First-principles data

## Y3ScPt4Ag4 [Cm]
PET-MAD-S 1.6 (machine-learned potential) results
ΔHf: -0.85 eV per atom

## vanadium iridium telluride (V₂IrTe₆) [C2/m, no. 12]
PBEsol results
theoretical energy band gap: 0.00 eV